the Pt2CoFe(100) surface [#139] (thickness t = 5.7 Å) was studied in BEEF-vdW, where its calculated band gap Eg equals 0.00 eV.

Within r²SCAN, ZnNi2Co3Si9 [#12] (two dopants in close proximity) is found to have an electronic density of states near the Fermi level (within about 0.4 eV) of 0.308 states/eV per atom.

NpI3 (neptunium triiodide) [#176] was studied in optPBE-vdW (remark: not the ground state), where its maximum site-projected spin moment equals 3.974 μB.

Ba4CaZn [P4/mmm] was studied in r²SCAN, where its mean atomic volume equals 50.8 Å³/atom.